Computed values

## the gas-phase abstraction Al(CH3)3 + NH2 → Al(CH2)(CH3)2 + NH3
PW6B95-D3(BJ)//ωB97X-D3(BJ) results
ΔHr(T = 298 K): -35.2 kJ mol⁻¹

## gas-phase dissociative electron attachment e⁻ + VO(OEt)3 → VO(OEt)2 + OEt⁻
ωB97M-V//ωB97X-D3(BJ) results
remark: not checked against measurements
thermochemical threshold at 0 K: 1.84 eV

## a-In–Ga–Zn–O with cation ratio In:Ga:Zn = 3:2:1, In atom (bonded to 6 O; 3.42 Å from the defect) at an O vacancy holding two H (charge 0; as two H on metals; the missing O was bonded to 2 In and 2 Ga; nearest metals Ga at 1.6 Å, Ga at 1.9 Å, In at 2.9 Å, In at 3.4 Å and In at 3.5 Å)
LAK on r²SCAN geometries results
remark: such values missed their lab check, which had only other elements; a learned potential made the glass; includes a lasting rearrangement of the glass
C_Q(¹¹⁵In): -158 MHz

## HfO2 (Pca21), C on O's site next to Zr on Hf's site, charge -1, spin 1/2, on the O site with 4 Hf at a mean 2.18 Å, about C1 symmetry, nucleus: C with 3 Hf at 2.13 to 2.22 Å and 1 Zr at 2.19 Å, part of the defect and with the most spin
r²SCAN on HSE06 geometries results
remark: this charge is never the stable one; the electron may be partly the host's own
Voronoi spin population of the atom: 0.657 electrons

## Sc(acac)3 adsorbed on Al/Sc-terminated Al3Sc(111) precovered with 3.4 C2H5 per nm², 2.03 nm² cell, acac: acetylacetonate
RPBE//rev-vdW-DF2 results
remark: the same calculation in rev-vdW-DF2 missed its lab check on clean surfaces; the layer rearranges into a higher form than its reference, and a lower one may exist
adsorbate binding energy (negative = attractive): 3.49 eV
change in E_ads with respect to the pristine surface (positive = less strongly bound): 2.78 eV

## diamond(111), with one H on each top C atom, after adsorbing 6.8 HF per nm², reaction HF(g) → HF(surface, split or whole), 0.88 nm² cell
r²SCAN+rVV10 results
remark: this method missed its lab check on metals; a rebuilt layer, which a real surface needn't reach
mean energy change of the reaction on going from zero to this coverage: 0.03 eV
incremental reaction energy, averaged from 4.6 per nm² up to this coverage: -0.51 eV

## gaseous ZrCl3(NHtBu), name: (tert-butylamido)trichlorozirconium
binary-encounter-Bethe (BEB) theory on G0W0 levels//ωB97X-D3(BJ) results
remark: not checked against measurements
⟨σ_ion v⟩ for Maxwellian electrons at kT_e = 2 eV: 5.1e-16 m³/s
⟨σ_ion v⟩ for Maxwellian electrons at kT_e = 3 eV: 4.9e-15 m³/s
⟨σ_ion v⟩ for Maxwellian electrons at kT_e = 5 eV: 3.6e-14 m³/s
⟨σ_ion v⟩ for Maxwellian electrons at kT_e = 10 eV: 1.9e-13 m³/s

## Ag diffusion in Cu (bulk)
RPBE results
remark: the same calculation in r2SCAN missed its lab check
substitutional silver energy relative to the most stable silver state there: 0.00 eV
substitutional silver–copper vacancy pair energy relative to the most stable silver state there: 0.87 eV

## ceria (CeO2) (Fm-3m), Pb at the Ce position
G0W0@r²SCAN + r²SCAN relaxation energies results
remark: spin-orbit coupling matters here, and is left out; r2SCAN misplaces the host's 4f levels; the host's gap may be too narrow; not converged with the cell's size; not checked against measurements
(2−/0) transition level above the valence band: 2.01 eV

## Ru2Al3 (I4/mmm), Ti migration by the vacancy mechanism, on Al's site, paired with a vacancy of Al
r2SCAN meta-GGA results
remark: this method missed its lab check; a lower, disordered structure isn't counted; an upper bound
activation energy for diffusion with a frozen-in vacancy concentration: 1.06 eV

## TaAl3 (I4/mmm), D022 structure, in compression along [001], other stresses relaxed
r2SCAN meta-GGA results
lateral strain in the [100] direction at 12% axial compression: 3.5 %
lateral strain in the [100] direction at 14% axial compression: 4.7 %
lateral strain in the [100] direction at 15% axial compression: 5.4 %
lateral strain in the [100] direction at 16% axial compression: 6.2 %

## a rearranged form of bare C54-TiSi2(001), after adsorbing 5.1 Br per nm², 1.57 nm² cell
r²SCAN+rVV10 results
remark: a rebuilt layer, which a real surface needn't reach
WF: 5.67 eV
ΔΦ relative to the unmodified surface: 1.17 eV

## a 3-atom Pd cluster on Rh(111), lowest flat-lying form
DFT (PBEsol) results
shortest Pd-Pd bond length in the cluster: 2.71 Å
nearest-neighbour distance to surface Rh: 2.60 Å
Bader net charge on the supported cluster (positive = electron-deficient): -0.12 e
cluster-projected net spin moment, Hirshfeld scheme: 0.0 μB
cluster/support interaction energy with the isolated cluster kept at its adsorbed geometry (positive for attraction): 8.11 eV

## a-In–Ga–Zn–O with cation ratio In:Ga:Zn = 10:1:1, O atom (bonded to 2 In and 1 Zn; to 3 In and 1 Zn without the defect; 2.74 Å from the defect) at an O vacancy (charge 0; the missing O was bonded to 4 In; nearest metals In at 1.4 Å, In at 2.1 Å, In at 2.2 Å, In at 2.5 Å and In at 3.8 Å)
r2SCAN meta-GGA results
remark: not checked against measurements; a learned potential made the glass; it may ionize in a larger cell; with the core hole its sign may differ
initial-state ΔBE(O 1s) vs. the O mean in the defect-free film: 0.26 eV
O 1s binding energy shift in the initial-state approximation, relative to the same atom without the defect: 0.16 eV

## alpha-GaN, Fe at the Ga position adjacent to a Ga vacancy, net spin 5 μB at charge -1 and 6 μB at charge -2
HISS results
remark: may be a broken-symmetry spin state; the spin is unsure; such values missed their lab check
0 K emission peak width (FWHM) for capture of a CBM electron by the -1 charge state: 0.42 eV
photoluminescence linewidth at 0 K for recombination of a valence-band hole with the defect in charge state -2: 0.41 eV

## Li interstitial in a-Ni50Ta50, relaxed from the largest voids, mean over sites
RPBE on r²SCAN geometries results
remark: the same calculation in r2SCAN missed its lab check; a learned potential made the glass; single hops understate the barrier to diffusion
lowest single-hop migration barrier: 1.11 eV

## non-crystalline In2O3, O atom (bonded to 4 In at 2.10 to 2.35 Å), defect-free, quenched sample 7
HSE06 on r²SCAN geometries results
remark: such values missed their lab check; a learned potential made the glass
electric quadrupole coupling constant C_Q of the O-17 nucleus: 2.39 MHz

## HF* decomposition into F* and H* on the Si-terminated (112) surface of the tetragonal polymorph of WSi2 precovered with 12.1 F atoms per nm², 1.24 nm² cell
rev-vdW-DF2 results
remark: not checked against measurements; the surface itself rearranges; an adsorbed state may be short-lived; the layer has a lower arrangement that the search missed; the search may have missed a lower arrangement of the layer; may include a further rebuilding of the surface
reaction energy at infinite separation of the adsorbed species: -0.94 eV

## w-AlN, B at the Al position adjacent to S at the N position, charge 0, spin 1/2, about Cs symmetry, nucleus: Al with 4 N at 1.86 to 1.90 Å, 4.81 Å from the atom with the most spin, mean of 2 alike
r²SCAN on HSE06 geometries results
remark: this charge is never the stable one
²⁷Al nuclear quadrupole coupling constant (NQCC): 2.23 MHz
Voronoi spin population of the atom: 0.006 electrons

## normal spinel MgAl2O4, Ta interstitial defect
DD-RSH-CAM results
remark: a lower state may be missing; spin-orbit coupling matters here, and is left out; less sure for a partly filled d or f shell; the host's gap may be too wide; this method missed its lab check
(0/+) donor level above the valence band: 7.65 eV
(0/+) donor level below the conduction band: 1.58 eV

## Ir (Fm-3m), kink in the A-type step on the (111) surface, unreconstructed, from the vicinal (659) surface with kinks 9.5 Å apart and terraces 8.9 Å wide
r²SCAN+rVV10 on rescaled PBEsol geometries results
remark: this method missed its lab check; not converged with the slab's thickness or the k-mesh
energy cost of forming a single kink: 270 meV
inverse linear density of thermal kinks estimated at 25 °C with no kink–kink interaction: 5100 nm
inverse linear density of thermal kinks estimated at 200 °C with no kink–kink interaction: 100 nm
inverse linear density of thermal kinks estimated at 400 °C with no kink–kink interaction: 15 nm

## glassy Ga2O3, one N2 molecule, at one cell's bottleneck, centred 1.81 Å from the nearest atom of the undisturbed glass, closest contact N to O 2.26 Å
PBE0-D3(BJ) on r²SCAN+rVV10 geometries results
remark: not checked against measurements; a learned potential made the glass; bonds of the glass change; for the intact gas, which may also react with the glass; the barrier is only a lower bound for its path
activation energy for permeation, from the gas phase to the top of the easiest path through the glass: 3.62 eV
bottleneck energy of the easiest diffusion path through the glass, relative to the most stable site: 2.69 eV

## aqueous-phase Si-N cleavage by HF + H3PO4 in SiF3-N(SiH3)2 (SiN cluster model), 3 further explicit waters, etchant at 1 mol/L, its parts already together, associative path
ωB97M-V/SMD//B3LYP-D4 results
remark: this method missed its lab check; another of the molecules may react from a side branch more easily; ωB97M-V's Si-N barriers are far below those from measured etch rates
Δ‡G at 25 °C (greatest increase from the reactants or any preceding local minimum): 31.6 kJ mol⁻¹
log10(k_Eyring/s⁻¹) per bond at 25 °C with 1 mol/L pre-associated etchant: 7.2

## Ni2Al3 (P-3m1), D513 structure, in shear on (11-20) along [0001], other stresses relaxed
DFT (PBEsol) results
remark: not checked against measurements; the indices depend on the axes' setting, which may be turned 180° about c from the usual one
engineering shear strain at peak shear stress: 19.3 %

## cubic AlSb, La at the Al position, neutral, La relaxed off the site, like an interstitial beside a vacancy
DFT (PBEsol) results
on-site force constant of La along the softest direction: 2.4 eV/Å²
on-site force constant of La along the intermediate principal axis: 9.0 eV/Å²
maximum principal value of the onsite force-constant tensor Φii of the lanthanum atom: 9.0 eV/Å²

## clean Si0.5Ge0.5(001)-2×1, strained to the lattice of Si (−2.0%), reaction S (adatom) + Si (top layer) → S (top layer) + Si (adatom) (an adatom's exchange into the top layer), 2.36 nm² cell
transition-state theory on rev-vdW-DF2//r²SCAN+rVV10 results
remark: not checked against measurements; its electronic state is in doubt; one random arrangement of the alloy
log10(k/s⁻¹) at 400 °C: 2.4
log10(k/s⁻¹) at 600 °C: 4.9
log10(k/s⁻¹) at 800 °C: 6.4
log10(k/s⁻¹) at 1000 °C: 7.5

## inward diffusion of F at the Co/Si-terminated CoSi(100) surface, the most weakly bound atom of an adsorbed layer of 5.1 F atoms/nm² (4 per cell), with the others left on the surface, from its most stable site up to 2.15 Å deep to that 2.15 to 4.3 Å deep
r²SCAN+rVV10 on rescaled rev-vdW-DF2 geometries results
remark: not checked against measurements; the slab may have a lower magnetic state; the saddle leads to a state with a displaced host atom; not the effective barrier, as the route passes a lower minimum that would trap the atom
ETS − EIS without zero-point energy: 1.71 eV

## unmodified nickel (111), ordered monolayer of the phosphonic acid C8H19O3P (R-PO(OH)2 → RPO3* + H2, R = octyl), 4.81 molecules per nm², 1 per cell
optB88-vdW on rev-vdW-DF2 geometries results
remark: this kind of calculation missed its lab check; such changes were mostly too negative; noisy by about 0.05 eV
coating-induced work function change: -1.14 eV

## OH-terminated amorphous Ta2O5 (restructured, HCl uptake of 4.7 molecules nm⁻²), removal of one surface atom as H2O(g), 1.27 nm² cell
HSE06//r²SCAN+rVV10 results
remark: not checked against measurements; a rebuilt layer, which a real surface needn't reach; an upper bound; one patch of a glass that a learned potential made; the starting surface has a lower form
lowest removal energy found among the sites, with any ligands supplied by the surface: 0.58 eV

## indium zinc oxide (amorphous, 1 In per 2 Zn), O atom (bonded to 1 In and 3 Zn at 2.05 to 2.16 Å), defect-free, quenched sample 6
HSE06 on r²SCAN geometries results
remark: such values missed their lab check; a learned potential made the glass
electric quadrupole coupling constant C_Q of the O-17 nucleus: 6.00 MHz

## gaseous Se(NH2)(OiPr), name: amido(isopropoxo)selenium
G0W0@ωB97X-D3(BJ)//ωB97X-D3(BJ) results
ionisation energy of occupied level 1, counted from the highest, degenerate levels grouped: 8.7 eV
ionisation energy of occupied level 2, counted from the highest, degenerate levels grouped: 10.2 eV
ionisation energy of occupied level 3, counted from the highest, degenerate levels grouped: 10.7 eV
ionisation energy of occupied level 4, counted from the highest, degenerate levels grouped: 11.8 eV
ionisation energy of occupied level 5, counted from the highest, degenerate levels grouped: 12.8 eV
ionisation energy of occupied level 6, counted from the highest, degenerate levels grouped: 13.1 eV

## Si–Si bond rupture on H₂O attack in aqueous medium (silicon represented by the cluster Si(OH)3–SiH2SiH3), 3 further explicit waters, in pure water, an alternative to the lowest path found, associative path
r²SCAN-D4/SMD//B3LYP-D4 results
remark: this method missed its lab check
Δ‡G at 25 °C (greatest increase from the reactants or any preceding local minimum): 87.3 kJ mol⁻¹